orthorhombic BaGe$_{2}$O$_{5}$ (barium digermanate) [Cmce] was studied in the study of doping limits (r2SCAN, against HSE06's band edges), where its CBM energy minus n-type Fermi-level pinning energy equals 0.02 eV and its VBM-referenced Fermi energy at the hole-doping limit equals 1.29 eV. The (310) surface plane of monoclinic AuMg$_{4}$Ca$_{7}$O$_{12}$ [Cm] was studied in DFT-r2SCAN, where its surface energy γ equals 1.0 J/m^2. tetragonal InTi$_{3}$N [P4/mmm] (no spin) was studied in DFT-r2SCAN, where its D$_{calc}$ equals 6.18 g/cm^3, its cohesive energy per atom equals 5.22 eV/atom and its D(E$_{F}$) equals 0.836 per eV per atom. In the lab, InTi3N (cubic, Pm-3m) shows a density of 6.15 g/cm³ (X-ray density). Within DFT-r2SCAN, the (112) surface of Ba24MnSi7O40 [I-4m2] is found to have a surface energy γ of 1.9 J/m^2. rhombohedral BiDyTe$_{3}$ [R3m] was studied in r2SCAN+rVV10, where its modulus of rigidity equals 20 GPa and its modulus of elasticity in tension equals 49 GPa. The (001) surface plane of orthorhombic Sn$_{2}$CaBa [Amm2] was studied in DFT-r2SCAN, where its surface energy γ equals 0.3 J/m^2. tetragonal Be$_{2}$GeSiN$_{4}$ [I$\bar{4}$] was studied in derived from r2SCAN, and from the RPA on the lowest face (on RPBE's orbitals, with r2SCAN's relaxation), where its Griffith fracture toughness (RPA) equals 1.465 MPa √m. A N interstitial in orthorhombic Cd$_{4}$SeS$_{3}$ [Pmn2$_{1}$] was studied in the study of a defect (r2SCAN, against HSE06's band edges), where its defect formation energy for a midgap Fermi level, minimized over the allowed atomic chemical potentials equals 4.05 eV and its midgap interstitial formation energy E$_{form}$ relative to the elemental phase equals 3.02 eV. tetragonal AgCu$_{2}$Lu$_{2}$ [P4/mbm] was studied in DFT-r2SCAN, where its incompressibility equals 86 GPa. PrCoSi [P4/nmm] was studied in DFT-r2SCAN, where its formation energy per atom equals -0.6 eV/atom. Within r2SCAN+rVV10, orthorhombic HgY$_{3}$Te$_{2}$ [Immm] is found to have a magnetic moment per atom of 0.0 μ_B/atom. Within a fit to the RPA's screening (on r2SCAN's bands), tetragonal ZnTl$_{2}$GeTe$_{4}$ [I$\bar{4}$2m] is found to have a range-separation parameter of the model dielectric function of 1.16 Å⁻¹. Within r2SCAN+rVV10, monoclinic InAsS [P2$_{1}$/m] is found to have a cell volume per atom of 22 Å³ per atom. Within the study of adsorption in HSE06+D4 (starting from r2SCAN+rVV10's structures), the (110) surface plane of tetragonal GeSiS$_{4}$ [I$\bar{4}$] is found to have an adsorption energy E$_{ads}$ of CO calculated using HSE06 with the D4 dispersion correction of -0.33 eV. SrGaSiH [P3m1] was studied in DFT-r2SCAN, where its theoretical direct band gap equals 1.46 eV. Within DFT-r2SCAN, the (111) surface plane of cubic ZnPtGe [F$\bar{4}$3m] is found to have a surface energy γ of 0.9 J/m^2. Within DFT-r2SCAN, tetragonal TiLuGe [P4/nmm] is found to have a D$_{calc}$ of 8.19 g/cm^3, an energy relative to the most stable decomposition products of -53 meV/atom, a cohesive energy per atom of 5.07 eV/atom and a D(E$_{F}$) of 0.40 per eV per atom. Within r2SCAN+rVV10, orthorhombic ZnMgS$_{2}$ [Pmn2$_{1}$] is found to have a magnetic moment per atom of 0.0 μ_B/atom. Within DFT-r2SCAN, triclinic Al$_{8}$PdSi$_{7}$O$_{28}$ [P1] is found to have a modulus of rigidity of 76 GPa and a modulus of elasticity in tension of 190 GPa. orthorhombic Rb2MoSe4 [Pnma] was studied in r2SCAN+rVV10, where its D$_{calc}$ equals 4.23 g/cm^3, its energy relative to the most stable decomposition products equals -20 meV/atom and its cohesive energy per atom equals 3.62 eV/atom. tetragonal ReTaHf [P4/nmm] was studied in DFT-r2SCAN (remark: the magnetic order is undecided), where its magnetic moment per atom equals 0.0 μ_B/atom. The (110) surface plane of tetragonal Ag2BeSiSe4 [I-4] was studied in the study of adsorption in HSE06 (starting from r2SCAN's structures) (remark: at this coverage), where its H adsorption energy (HSE06) equals 0.59 eV. Within DFT-r2SCAN, a Co interstitial in andalusite-type Al$_{2}$GeO$_{5}$ (remark: with one Ge atom pushed out of its site) is found to have a ΔV$_{rel}$(Co_i) of 5.6 Å3. Within r2SCAN+rVV10, the (110) surface plane of cubic InCa [Pm$\bar{3}$m] is found to have a WF of 3.2 eV.